Relaxed structures from a DFT study of CO adsorbed on Mo(110) precovered with 6.2 I per nm²

They can include metastable forms and reference structures, such as a clean host or a free molecule. Learned potentials proposed many of the starting structures, and made any amorphous part.

A slab (CI7Mo64O), relaxed in rev-vdW-DF2 with the first 32 atoms held:
73
Lattice="10.9074 0 0 -3.6358 10.2836 0 0 0 22.5" pbc="T T F"
Mo 0 0 6
Mo 2.727 0 6
Mo 5.454 0 6
Mo 8.181 0 6
Mo -0.909 2.571 6
Mo 1.818 2.571 6
Mo 4.545 2.571 6
Mo 7.272 2.571 6
Mo -1.818 5.142 6
Mo 0.909 5.142 6
Mo 3.636 5.142 6
Mo 6.363 5.142 6
Mo -2.727 7.713 6
Mo 0 7.713 6
Mo 2.727 7.713 6
Mo 5.454 7.713 6
Mo 0.909 1.285 8.226
Mo 3.636 1.285 8.226
Mo 6.363 1.285 8.226
Mo 9.089 1.285 8.226
Mo 0 3.856 8.226
Mo 2.727 3.856 8.226
Mo 5.454 3.856 8.226
Mo 8.181 3.856 8.226
Mo -0.909 6.427 8.226
Mo 1.818 6.427 8.226
Mo 4.545 6.427 8.226
Mo 7.272 6.427 8.226
Mo -1.818 8.998 8.226
Mo 0.909 8.998 8.226
Mo 3.636 8.998 8.226
Mo 6.363 8.998 8.226
Mo -0.885 2.568 10.44
Mo 7.295 2.555 10.421
Mo 4.556 10.262 10.44
Mo 2.723 0.005 10.475
Mo 5.45 0.01 10.454
Mo 1.805 2.583 10.458
Mo 4.529 2.581 10.467
Mo 0.913 5.141 10.471
Mo 3.646 5.135 10.459
Mo 9.079 5.142 10.454
Mo 6.348 5.153 10.467
Mo 0.02 7.699 10.453
Mo 2.729 7.709 10.471
Mo 5.438 7.721 10.457
Mo 8.174 7.716 10.475
Mo -3.632 10.281 10.486
Mo 5.538 3.798 12.532
Mo -0.037 3.875 12.547
Mo 3.607 9.028 12.547
Mo 3.572 1.318 12.577
Mo 6.36 1.265 12.646
Mo 9.066 1.303 12.635
Mo 8.199 3.867 12.646
Mo 1.869 6.392 12.554
Mo 7.22 6.478 12.577
Mo -1.741 8.944 12.566
Mo -0.925 6.413 12.746
Mo 0.918 9.019 12.746
Mo 0.916 1.284 12.777
Mo 2.721 3.848 12.763
Mo 4.551 6.438 12.763
Mo 6.367 8.994 12.777
C 8.43 1.76 14.486
I 4.853 0.66 14.972
I 0.959 3.162 15.008
I 4.475 4.55 14.957
I 8.268 5.491 14.971
I 0.785 7.158 14.971
I 4.611 8.328 15.008
I -2.771 9.673 14.996
O 8.198 1.927 15.627

A slab (CI7Mo64O), relaxed in rev-vdW-DF2 with the first 32 atoms held:
73
Lattice="10.9074 0 0 -3.6358 10.2836 0 0 0 22.5" pbc="T T F"
Mo 0 0 6
Mo 2.727 0 6
Mo 5.454 0 6
Mo 8.181 0 6
Mo -0.909 2.571 6
Mo 1.818 2.571 6
Mo 4.545 2.571 6
Mo 7.272 2.571 6
Mo -1.818 5.142 6
Mo 0.909 5.142 6
Mo 3.636 5.142 6
Mo 6.363 5.142 6
Mo -2.727 7.713 6
Mo 0 7.713 6
Mo 2.727 7.713 6
Mo 5.454 7.713 6
Mo 0.909 1.285 8.226
Mo 3.636 1.285 8.226
Mo 6.363 1.285 8.226
Mo 9.089 1.285 8.226
Mo 0 3.856 8.226
Mo 2.727 3.856 8.226
Mo 5.454 3.856 8.226
Mo 8.181 3.856 8.226
Mo -0.909 6.427 8.226
Mo 1.818 6.427 8.226
Mo 4.545 6.427 8.226
Mo 7.272 6.427 8.226
Mo -1.818 8.998 8.226
Mo 0.909 8.998 8.226
Mo 3.636 8.998 8.226
Mo 6.363 8.998 8.226
Mo 1.795 2.574 10.44
Mo 4.522 2.587 10.421
Mo 3.626 5.163 10.44
Mo 8.171 0.007 10.459
Mo 10.904 0.001 10.471
Mo -0.895 2.559 10.457
Mo 7.288 2.561 10.468
Mo -1.813 5.137 10.475
Mo 0.906 5.144 10.486
Mo 6.367 5.132 10.454
Mo 0.007 7.71 10.475
Mo 2.743 7.704 10.457
Mo 5.452 7.716 10.471
Mo 8.161 7.727 10.453
Mo -0.898 10.283 10.454
Mo 1.833 10.272 10.468
Mo 0.946 1.267 12.546
Mo 6.28 1.344 12.532
Mo 4.575 6.398 12.546
Mo 3.618 1.274 12.646
Mo 2.753 3.838 12.636
Mo 8.248 3.823 12.578
Mo 5.458 3.877 12.646
Mo -0.986 6.482 12.566
Mo 0.963 8.946 12.577
Mo 6.314 9.033 12.553
Mo 7.264 6.406 12.747
Mo -1.801 9.012 12.746
Mo 9.098 1.294 12.763
Mo -0.005 3.857 12.777
Mo 1.815 6.432 12.777
Mo 3.631 8.988 12.763
C 3.4 3.383 14.482
I 7.342 0.593 14.957
I -0.047 1.98 15.008
I 6.968 4.482 14.971
I 0.045 5.753 14.996
I 3.572 7.097 15.008
I 7.394 8.268 14.972
I -0.085 9.934 14.971
O 3.637 3.217 15.622

A slab (CI7Mo64O), relaxed in rev-vdW-DF2 with the first 32 atoms held:
73
Lattice="10.9074 0 0 -3.6358 10.2836 0 0 0 22.5" pbc="T T F"
Mo 0 0 6
Mo 2.727 0 6
Mo 5.454 0 6
Mo 8.181 0 6
Mo -0.909 2.571 6
Mo 1.818 2.571 6
Mo 4.545 2.571 6
Mo 7.272 2.571 6
Mo -1.818 5.142 6
Mo 0.909 5.142 6
Mo 3.636 5.142 6
Mo 6.363 5.142 6
Mo -2.727 7.713 6
Mo 0 7.713 6
Mo 2.727 7.713 6
Mo 5.454 7.713 6
Mo 0.909 1.285 8.226
Mo 3.636 1.285 8.226
Mo 6.363 1.285 8.226
Mo 9.089 1.285 8.226
Mo 0 3.856 8.226
Mo 2.727 3.856 8.226
Mo 5.454 3.856 8.226
Mo 8.181 3.856 8.226
Mo -0.909 6.427 8.226
Mo 1.818 6.427 8.226
Mo 4.545 6.427 8.226
Mo 7.272 6.427 8.226
Mo -1.818 8.998 8.226
Mo 0.909 8.998 8.226
Mo 3.636 8.998 8.226
Mo 6.363 8.998 8.226
Mo 3.612 5.144 10.44
Mo 6.34 5.158 10.421
Mo 5.443 7.734 10.44
Mo -0.002 0.003 10.471
Mo 2.707 0.014 10.453
Mo 1.814 2.571 10.471
Mo 4.556 2.57 10.454
Mo 7.287 2.559 10.468
Mo 9.989 2.578 10.46
Mo -1.802 5.131 10.468
Mo 0.922 5.13 10.457
Mo -2.722 7.703 10.454
Mo 0.005 7.708 10.475
Mo 2.723 7.715 10.487
Mo 1.824 10.281 10.475
Mo 4.561 10.275 10.457
Mo 2.764 3.837 12.547
Mo 8.097 3.916 12.533
Mo 6.393 8.969 12.547
Mo 6.416 1.234 12.577
Mo 0.86 1.32 12.554
Mo 5.436 3.846 12.646
Mo -0.843 6.394 12.578
Mo 4.57 6.409 12.635
Mo 7.276 6.448 12.646
Mo 0.832 9.053 12.566
Mo 3.653 1.3 12.746
Mo -1.826 8.977 12.746
Mo 9.084 1.276 12.763
Mo 0.008 3.865 12.763
Mo 1.813 6.428 12.777
Mo 3.633 9.003 12.777
C 5.209 5.957 14.485
I 1.941 0.555 14.971
I 5.368 2.222 14.971
I 9.161 3.163 14.957
I 1.771 4.551 15.008
I -2.124 7.053 14.971
I 1.863 8.323 14.996
I 5.389 9.668 15.008
O 5.443 5.791 15.625

A slab (I7Mo64), relaxed in rev-vdW-DF2 with the first 32 atoms held:
71
Lattice="10.9074 0 0 -3.6358 10.2836 0 0 0 22.5" pbc="T T F"
Mo 0 0 6
Mo 2.727 0 6
Mo 5.454 0 6
Mo 8.181 0 6
Mo -0.909 2.571 6
Mo 1.818 2.571 6
Mo 4.545 2.571 6
Mo 7.272 2.571 6
Mo -1.818 5.142 6
Mo 0.909 5.142 6
Mo 3.636 5.142 6
Mo 6.363 5.142 6
Mo -2.727 7.713 6
Mo 0 7.713 6
Mo 2.727 7.713 6
Mo 5.454 7.713 6
Mo 0.909 1.285 8.226
Mo 3.636 1.285 8.226
Mo 6.363 1.285 8.226
Mo 9.089 1.285 8.226
Mo 0 3.856 8.226
Mo 2.727 3.856 8.226
Mo 5.454 3.856 8.226
Mo 8.181 3.856 8.226
Mo -0.909 6.427 8.226
Mo 1.818 6.427 8.226
Mo 4.545 6.427 8.226
Mo 7.272 6.427 8.226
Mo -1.818 8.998 8.226
Mo 0.909 8.998 8.226
Mo 3.636 8.998 8.226
Mo 6.363 8.998 8.226
Mo 4.557 2.569 10.448
Mo 6.352 5.15 10.404
Mo -2.721 7.702 10.448
Mo 2.712 0.011 10.453
Mo 1.819 2.575 10.469
Mo 7.283 2.56 10.473
Mo 9.988 2.579 10.46
Mo -1.804 5.135 10.473
Mo 0.924 5.133 10.461
Mo 3.633 5.162 10.468
Mo 0.002 7.71 10.476
Mo 2.71 7.725 10.474
Mo 5.434 7.709 10.468
Mo 1.821 10.282 10.476
Mo 4.558 10.272 10.461
Mo 7.268 10.281 10.469
Mo 0.858 1.322 12.546
Mo 8.097 3.915 12.533
Mo 6.412 1.235 12.577
Mo 2.782 3.839 12.555
Mo 5.428 3.862 12.645
Mo -0.845 6.397 12.577
Mo 4.596 6.391 12.564
Mo 7.257 6.449 12.645
Mo 0.836 9.05 12.568
Mo 6.397 8.952 12.555
Mo 3.647 1.296 12.743
Mo -1.824 8.985 12.742
Mo 9.083 1.274 12.755
Mo 0.009 3.866 12.755
Mo 1.821 6.439 12.76
Mo 3.626 8.991 12.76
I 1.946 0.552 14.967
I 5.369 2.27 14.974
I 9.181 3.149 14.955
I 1.797 4.566 15.012
I -2.168 7.036 14.974
I 1.847 8.335 15.005
I 5.383 9.639 15.012
